r2SCAN meta-GGA run on Ti6Bi2N in P-3m1 finished: CIELAB lightness L* = 75, CIELAB red-green coordinate a* = 1, CIE b* = 6, C* (CIELAB color) = 6
r2SCAN meta-GGA run on tetragonal Sc3NiPd2 in P4/mmm, No. 123 finished: CIELAB lightness L* = 69, CIELAB red-green coordinate a* = 6, CIE b* = 14, C* (CIELAB color) = 16
r2SCAN meta-GGA run on Ti2IrPd in Fm-3m finished: CIELAB lightness L* = 68, CIELAB red-green coordinate a* = 4, CIE b* = -3, C* (CIELAB color) = 5
r2SCAN meta-GGA run on monoclinic Y6ZnSe5 in C2/m, No. 12 finished: CIELAB lightness L* = 66, CIELAB red-green coordinate a* = 1, CIE b* = 11, C* (CIELAB color) = 11
r2SCAN meta-GGA run on cubic Mg3Pt2In in Fd-3m, No. 227 finished: CIELAB lightness L* = 84, CIELAB red-green coordinate a* = -2, CIE b* = 7, C* (CIELAB color) = 8
r²SCAN+rVV10 run on hexagonal BaLa3Se4 in P63/mmc, No. 194 finished: CIELAB lightness L* = 46, CIELAB red-green coordinate a* = -7, CIE b* = 11, C* (CIELAB color) = 13
r2SCAN meta-GGA run on triclinic Ag5Al2 in P-1, No. 2 finished: CIELAB lightness L* = 85, CIELAB red-green coordinate a* = 1, CIE b* = 2, C* (CIELAB color) = 2
r2SCAN meta-GGA run on tetragonal Sc3Ni2Ag in P4/mmm, No. 123 finished: CIELAB lightness L* = 65, CIELAB red-green coordinate a* = 3, CIE b* = -1, C* (CIELAB color) = 4
r²SCAN+rVV10 run on NaCl-type thorium monoarsenide finished: CIELAB lightness L* = 53, CIELAB red-green coordinate a* = 3, CIE b* = -12, C* (CIELAB color) = 12
r²SCAN+rVV10 run on trigonal YMg2Bi2 in P-3m1, No. 164 finished: CIELAB lightness L* = 69, CIELAB red-green coordinate a* = 1, CIE b* = 1, C* (CIELAB color) = 1
r2SCAN meta-GGA run on hexagonal ZrZn2 in P63/mmc, No. 194 finished: CIELAB lightness L* = 74, CIELAB red-green coordinate a* = 1, CIE b* = 0.00, C* (CIELAB color) = 1
r2SCAN meta-GGA run on Ti2ZnGa3 in Cmmm finished: CIELAB lightness L* = 75, CIELAB red-green coordinate a* = 1, CIE b* = -1, C* (CIELAB color) = 1
r2SCAN meta-GGA run on orthorhombic Y6Rh5Pt in Cmmm, No. 65 finished: CIELAB lightness L* = 73, CIELAB red-green coordinate a* = 7, CIE b* = 15, C* (CIELAB color) = 16
r2SCAN meta-GGA run on hexagonal LaZn2 in P6/mmm, No. 191 finished: CIELAB lightness L* = 83, CIELAB red-green coordinate a* = -5, CIE b* = 4, C* (CIELAB color) = 7
r2SCAN meta-GGA run on ZrTiCo2 in Cmcm finished: CIELAB lightness L* = 75, CIELAB red-green coordinate a* = 0.00, CIE b* = -3, C* (CIELAB color) = 3
r2SCAN meta-GGA run on rhombohedral Sc2GeTe in R-3m, No. 166 finished: CIELAB lightness L* = 70, CIELAB red-green coordinate a* = 4, CIE b* = 0.00, C* (CIELAB color) = 4
r2SCAN meta-GGA run on La6NiRuIn2 in R-3 finished: CIELAB lightness L* = 81, CIELAB red-green coordinate a* = -3, CIE b* = 10, C* (CIELAB color) = 10
r2SCAN meta-GGA run on tetragonal Pd2AuAl2 in P4/mbm, No. 127 finished: CIELAB lightness L* = 73, CIELAB red-green coordinate a* = 5, CIE b* = -6, C* (CIELAB color) = 8
r²SCAN+rVV10 run on monoclinic PtPSe4 in C2/m, No. 12 finished: CIELAB lightness L* = 70, CIELAB red-green coordinate a* = 2, CIE b* = -6, C* (CIELAB color) = 6
r2SCAN meta-GGA run on trigonal AgSnNb2S4 in P-3m1, No. 164 finished: CIELAB lightness L* = 65, CIELAB red-green coordinate a* = 6, CIE b* = -3, C* (CIELAB color) = 7
r2SCAN meta-GGA run on tetragonal TiVGe in I4/mmm, No. 139 finished: CIELAB lightness L* = 78, CIELAB red-green coordinate a* = 1, CIE b* = 0.00, C* (CIELAB color) = 1
r2SCAN meta-GGA run on monoclinic Ca2AlSi in P21/m, No. 11 finished: CIELAB lightness L* = 72, CIELAB red-green coordinate a* = 3, CIE b* = 3, C* (CIELAB color) = 4
r²SCAN+rVV10 run on CaLa2ZrAs4 in P2/m finished: CIELAB lightness L* = 67, CIELAB red-green coordinate a* = 3, CIE b* = 2, C* (CIELAB color) = 4
r2SCAN meta-GGA run on tetragonal Y2HfPt4Ga3 in P-4m2, No. 115 finished: CIELAB lightness L* = 75, CIELAB red-green coordinate a* = -3, CIE b* = 5, C* (CIELAB color) = 6
r²SCAN+rVV10 run on monoclinic Rb3Pb2CeS6 in C2/m, No. 12 finished: CIELAB lightness L* = 51, CIELAB red-green coordinate a* = 8, CIE b* = 1, C* (CIELAB color) = 8
r2SCAN meta-GGA run on tetragonal Mg3Pd2Au in P4/mmm, No. 123 finished: CIELAB lightness L* = 86, CIELAB red-green coordinate a* = 5, CIE b* = 1, C* (CIELAB color) = 5
r2SCAN meta-GGA run on cubic LaIrGe in P213, No. 198 finished: CIELAB lightness L* = 76, CIELAB red-green coordinate a* = 0.00, CIE b* = 3, C* (CIELAB color) = 3
r2SCAN meta-GGA run on tetragonal HfNi6Sn in P4/mmm, No. 123 finished: CIELAB lightness L* = 83, CIELAB red-green coordinate a* = 1, CIE b* = 13, C* (CIELAB color) = 13
r2SCAN meta-GGA run on tetragonal LaB2C2 in P4/mbm, No. 127 finished: CIELAB lightness L* = 56, CIELAB red-green coordinate a* = 7, CIE b* = 0.00, C* (CIELAB color) = 7
r2SCAN meta-GGA run on orthorhombic Pd2AgAu in Imma, No. 74 finished: CIELAB lightness L* = 80, CIELAB red-green coordinate a* = 1, CIE b* = 6, C* (CIELAB color) = 6
r2SCAN meta-GGA run on orthorhombic EuCu2 in Imma, No. 74 finished: CIELAB lightness L* = 81, CIELAB red-green coordinate a* = -1, CIE b* = 7, C* (CIELAB color) = 7
r2SCAN meta-GGA run on rhombohedral HoAl3 in R-3m, No. 166 finished: CIELAB lightness L* = 82, CIELAB red-green coordinate a* = 0.00, CIE b* = -3, C* (CIELAB color) = 3